Simulation summary

r2SCAN meta-GGA predicts that Mg$_3$Zn$_2$Al (Fd$\bar{3}$m, No. 227) has a reflectance at a wavelength of 450 nm of 81 %, a reflectance at a wavelength of 550 nm of 79 %, a reflectance at a wavelength of 633 nm of 80 % and a reflectance at a wavelength of 650 nm of 79 %.